Within optPBE-vdW, the (11-20) surface plane of Cu1 Pt3 in R-3m, rhombohedral (film 4.1 angstroms in thickness) is found to have a near-Fermi-level density of states (DOS, window half-width ≈ 0.2 eV) of 2.041 states/eV per atom. The (110) surface plane of Au1 Ca2 Pt1 in P4/mmm, tetragonal (film 12.4 angstroms in thickness) was studied in HSE, where its theoretical bandgap energy equals 0.00 eV.